Ba6RhAgAu [P-31c]; r2SCAN; Au 5d orbital occupancy per atom 9.8; occupied Au 5d band centre relative to EF -4.84 eV
CaGe [Cmcm, no. 63]; r2SCAN; average interband contribution to Im(ε) in the 800–2500 nm range 7.1
NaSrAsO4 [Pnma]; r2SCAN; average Na Bader charge 0.89 e; average Sr Bader charge 1.67 e; average As Bader charge 2.77 e; average O Bader charge -1.33 e
TlMn2InCl6 [C2/c, no. 15]; r2SCAN+U+rVV10; theoretical Eg^dir 3.15 eV; theoretical fundamental gap including spin–orbit effects 3.04 eV